DFT results

formula  symmetry  case  functional  remark  result
tetragonal Na2TaNbO6  P4/mmm  -  PBEsol  doubtful  hole mass (harmonic mean over directions) 1.633 m_e
tetragonal Zr3HfO8  P4/mmm  pressurized to 4.5 GPa  PBE+rVV10L  doubtful  hole mass (harmonic mean over directions) 0.710 m_e
rhombohedral Mg3ZnSi2O8  R-3m  +2.4% equibiaxial strain in (0001), other strain components zero  PBEsol  -  hole mass (harmonic mean over directions) 1.438 m_e
rhombohedral InScB2S6  R-3  -  r²SCAN  -  hole mass (harmonic mean over directions) 0.661 m_e
rhombohedral K4Cl3Br  R-3m  +3% equibiaxial strain in (0001), other strain components zero  PBE+D3  -  hole mass (harmonic mean over directions) 2.617 m_e; energy relative to the unstrained cell 6.156 meV/atom; mean in-plane stress, positive in tension 0.914 GPa
orthorhombic bismuth(III) sulfide  Pnma  -  PBE+D3(BJ)  -  hole mass (harmonic mean over directions) 1.579 m_e
orthorhombic W2MoO9  Cmmm  [001] axis strained by +1.5%, remaining dimensions unchanged  PBEsol  doubtful: the gap is so narrow that the bands may be inverted  hole mass (harmonic mean over directions) 1.881 m_e
α-tungsten(VI) oxide  P4/ncc  biaxially strained by +1.2% in the (001) plane  PBEsol  doubtful  hole mass (harmonic mean over directions) 1.994 m_e
orthorhombic Ba3HfSn2O9  Cmmm  -  PBE  doubtful  hole mass (harmonic mean over directions) 1.140 m_e
rhombohedral LaBi2FeO6  R3  -  r2SCAN+rVV10  doubtful  hole mass (harmonic mean over directions) 2.192 m_e
orthorhombic barium plumbate  -  [100] axis strained by -1.5%, remaining dimensions unchanged  GLLB-SC  doubtful: the differences between the cells may be largely numerical noise or rounding  hole mass (harmonic mean over directions) 0.511 m_e
InP2N3  Cm  -  PBE  -  hole mass (harmonic mean over directions) 0.643 m_e; shear modulus (Hill average) 38.16 GPa; Young's modulus (Hill average) 101.4 GPa
tetragonal HfTiZr2O8  P-42m  [001] axis strained uniaxially by +3%  PBEsol  doubtful  hole mass (harmonic mean over directions) 2.709 m_e
Pb3Zn3S5Se  P3m1  -  PBEsol  -  hole mass (harmonic mean over directions) 0.588 m_e
tetragonal Ba3ZrTi2O9  P4/mmm  -  PBEsol  doubtful  hole mass (harmonic mean over directions) 1.245 m_e
trigonal CdZn3Te4  P3m1  biaxially strained by -2.4% in the (0001) plane  LDA  -  hole mass (harmonic mean over directions) 0.218 m_e
AlTaO4  P-4m2  -  PBE  doubtful  hole mass (harmonic mean over directions) 1.010 m_e
orthorhombic calcium carbonate  Pnma  constrained to the PbCO3 lattice  LDA  -  hole mass (harmonic mean over directions) 2.829 m_e
tetragonal LaOBiS2  -  [110] axis strained uniaxially by +0.75%  r2SCAN+rVV10  -  hole mass (harmonic mean over directions) 0.253 m_e; energy relative to the unstrained cell 0.589 meV/atom; uniaxial stress, positive in tension 1.103 GPa
gallium(II) telluride  -  2D form, constrained to the GaSe lattice  r²SCAN  doubtful  hole mass (harmonic mean over directions) 0.183 m_e
monoclinic GaAl2BAs4  Cm  [100] axis strained uniaxially by +2.4%  r²SCAN  -  hole mass (harmonic mean over directions) 0.217 m_e; energy relative to the unstrained cell 4.893 meV/atom; uniaxial stress, positive in tension 3.193 GPa
monoclinic Ga3AlO6  Cm  biaxially strained by +3% in the (001) plane  PBE  doubtful  hole mass (harmonic mean over directions) 0.913 m_e
Ca2WTeO8  I-4  -1% biaxial strain in the (100) plane  r²SCAN  doubtful  hole mass (harmonic mean over directions) 2.939 m_e
orthorhombic GeSi3O8  Immm  -  r2SCAN+rVV10  -  hole mass (harmonic mean over directions) 1.264 m_e